{"formula": "BaEu3Ti4O10", "sg": "I4/mmm", "xc": "HSEsol", "net moment [μB/atom]": 1.2}
{"formula": "(101)-oriented Fe₂Pt₃Ni surface", "sg": "P4/mmm", "case": "10.4 Å film", "xc": "HSE06 hybrid DFT", "net moment [μB/atom]": 1.5}